DFT results

Formula; Space group; Case; Method; Remark; E_surf [J/m2]
Zr₂Ru₃PdSi₃; Amm2; (1 1 0) facet, 7.1 Å film; r²SCAN; -; 2.1
Sc4Pt2AuAg; R-3m; (11-20) surface, 9.3 Å film; MACE-MPA-0 (machine-learned potential); -; 1.0
Ta₆Nb₅; C2/m; (0 0 1) facet, 12.4 Å film; PET-OMAD-S (machine-learned potential); -; 2.6
V4MoIr5; P4/mmm; (110) surface, 5.8 Å film; r²SCAN; -; 3.3
Fe6Pt5Ni; Immm; (001) surface, 11.2 Å film; GGA-PBEsol; -; 2.5
Cs₂ReFBr₅; I4mm; (1 0 0) facet, 14.9 Å film; r²SCAN; not the ground state; 0.1
WMoSi₂; P4mm; (1 1 0) facet, 13.4 Å film; MS-PBEl; doubtful: it includes the strain energy of another functional's geometry; 2.4
Hf3Si; I-4; (110) surface, 7.6 Å film; r²SCAN; -; 2.0
GeSiO4; Cmmm; (010) surface, 6.1 Å film; rigid-ion Morse (force field); -; 1.7
Ta₂NbWC₃; R3m; (11-20) facet, 7.7 Å film; r²SCAN; -; 3.3
CaLa₂HfO₆; P2₁/c; (0 1 0) facet, 9.0 Å film; HISS+SOC; doubtful: it includes the strain energy of another functional's geometry; 1.2
SnSi₈C; Cm; (0 1 0) facet, 7.4 Å film; r²SCAN; -; 1.3